{"formula": "rhombohedral ScY2AlO6 (scandium yttrium aluminum oxide)", "sg": "No. 146", "xc": "SevenNet-l3i5 (machine-learned potential)", "elastic constant C44 [GPa]": 69.96, "Poisson's ratio (Hill average)": 0.309, "longitudinal speed of sound in a polycrystal [km/s]": 7.330, "transverse speed of sound in a polycrystal [km/s]": 3.857, "elastic Debye temperature [K]": 553.9}